When BCsO2 in R-3c, no. 167 is calculated with HSE06, the calculated smallest direct band-gap energy E_g,dir is 5.62 eV.
When the (111) surface of Pb2Te3 in C2/c is calculated with r2SCAN+rVV10 (remark: perhaps lowered by a distortion), the surface energy γ is 0.35 J m-2.
We ran r2SCAN on a (312) slab of tetragonal BMo2 in I4/mcm, no. 140 and found that its surface energy γ is 3.23 J m-2.
When a (112) slab of Au5Cu2Ni in P4/mmm, no. 123 (spin-unpolarized) is calculated with r2SCAN, the work function is 5.07 eV.